Simulation summary

TiVS4 (space group P-3m1), -2.4% biaxial strain in the (0001) plane by PBE+D3(BJ) → a 3.181 Å, c lattice constant 11.23 Å, density 3.832 g/cc, mean NN distance 2.358 Å, smallest first-neighbour distance of titanium 2.374 Å, longest Ti bond length in the first coordination shell 2.374 Å
tetragonal BaCaNb2O6 (space group P4/mmm), biaxially strained by +1.5% in the (110) plane by DFT-PBEsol → a 4.036 Å, c lattice constant 8.176 Å, density 5.729 g/cc, mean NN distance 2.176 Å, smallest first-neighbour distance of calcium 2.809 Å, longest Ca bond length in the first coordination shell 2.894 Å
Sc2Cd2CP2 (space group P-6m2) by DFT-PBE → a 3.872 Å, c lattice constant 10.52 Å, density 4.728 g/cc, mean NN distance 2.425 Å
orthorhombic Au5AgSn2 (space group Amm2), 5 GPa by DFT-PBEsol → a 4.923 Å, unit-cell edge length b 5.801 Å, c lattice constant 9.976 Å, density 15.50 g/cc, mean NN distance 2.859 Å, average Au-site bond length (12 nearest neighbors) 2.931 Å
Na2LiSc3S6 (space group P2/m), at 5 GPa by DFT-PBE → a 6.284 Å, unit-cell edge length b 3.717 Å, c lattice constant 8.998 Å, density 3.005 g/cc, mean NN distance 2.520 Å, smallest first-neighbour distance of lithium 2.437 Å
Lu2YFe (space group Pnma) by DFT-PBE → a 7.008 Å, unit-cell edge length b 8.953 Å, c lattice constant 6.161 Å
Pt2S2SeTe (space group Cm) by PBE+D3(BJ) → a 11.68 Å, unit-cell edge length b 3.748 Å, c lattice constant 11.69 Å, density 9.288 g/cc, mean NN distance 2.472 Å, angle β between the conventional lattice vectors a and c 112.6 °
monoclinic InGaPAs (space group Cm) by DFT-PBE → a 13.73 Å, unit-cell edge length b 4.127 Å, c lattice constant 7.169 Å, density 4.822 g/cc, mean NN distance 2.470 Å, angle β between the conventional lattice vectors a and c 99.89 °
triclinic In6P3As2Sb (space group P1) by DFT-r2SCAN → a 4.299 Å, unit-cell edge length b 7.449 Å, c lattice constant 11.37 Å, density 5.190 g/cc, mean NN distance 2.595 Å
monoclinic GeSi2N4 (space group Pm) by DFT-PBEsol → a 7.760 Å, unit-cell edge length b 2.968 Å, c lattice constant 7.769 Å, density 3.953 g/cc, mean NN distance 1.755 Å, angle β between the conventional lattice vectors a and c 119.8 °
rhombohedral Al2AsSb (space group R3m), under uniaxial strain of -1% in the [11-20] direction by DFT-r2SCAN → a 4.191 Å, c lattice constant 20.63 Å, density 4.005 g/cc, mean NN distance 2.514 Å, smallest first-neighbour distance of aluminum 2.463 Å, longest Al bond length in the first coordination shell 2.666 Å
orthorhombic HfNbVTiO8 (space group Pmmm) by DFT-PBEsol → a 3.037 Å, unit-cell edge length b 6.606 Å, c lattice constant 6.634 Å, density 6.215 g/cc, mean NN distance 1.974 Å
orthorhombic ZrTiO4 (space group Pmn21), biaxially strained by +2% in the (001) plane by DFT-PBEsol → a 3.970 Å, unit-cell edge length b 6.358 Å, c lattice constant 8.967 Å, density 2.980 g/cc, mean NN distance 1.889 Å, smallest first-neighbour distance of oxygen 1.798 Å [observed: unstrained ZrTiO4 (orthorhombic, Pbcn): density 5.15 g/cm³ (theoretical density from unit cell)]
tetragonal CuO (space group P42/mmc), biaxially strained by +2.4% in the (001) plane by DFT-PBEsol → a 2.967 Å, c lattice constant 5.011 Å, density 5.989 g/cc, mean NN distance 1.942 Å, smallest first-neighbour distance of copper 1.942 Å, longest Cu bond length in the first coordination shell 1.942 Å [observed: unstrained CuO (tenorite, C2/c): density 6450 kg/m³]
orthorhombic MnFe2Co (space group Pmmm), under uniaxial strain of -0.75% in the [100] direction by DFT-PBE → a 2.794 Å, unit-cell edge length b 4.026 Å, c lattice constant 4.037 Å, density 8.246 g/cc, mean NN distance 2.450 Å, smallest first-neighbour distance of manganese 2.450 Å
YCI, sheet, +1.5% uniaxial strain along a shortest lattice vector by DFT-PBEsol → a 3.893 Å, unit-cell edge length b 7.154 Å, mean NN distance 2.240 Å, thickness excluding van der Waals radii 6.880 Å, smallest first-neighbour distance of carbon 1.326 Å, longest C bond length in the first coordination shell 1.326 Å